Calculated properties

crystal	space group	functional	mixing enthalpy with respect to P3m1 BaMg2SbBi and P3m1 BaMg2AsBi [meV atom⁻¹]
monoclinic As1 Ba2 Bi2 Mg4 Sb1	Cm, monoclinic	HSE06	3.307